With RPBE on r2SCAN geometries, we obtain for Pd migration by the vacancy mechanism in ScAl (Pm-3m) (on Sc's site, paired with a vacancy of Sc) (remark: the same calculation in r2SCAN missed its lab check; the whole cell distorts, so it may depend on the cell's size; may not be converged with the cell's size; an upper bound) an activation energy for diffusion with a frozen-in vacancy concentration of 1.35 eV. With PBEsol ΔSCF on r2SCAN geometries, we obtain for Cu on Ga's site in wurtzite GaN (P63mc) (charge -2, atom: N with 3 Ga at 1.88 Å and 1 Cu at 2.08 Å, 2.1 Å from the defect) (remark: such values missed their lab check) a binding-energy shift of the N 1s photoemission peak from its position in the defect-free material of -1.51 eV.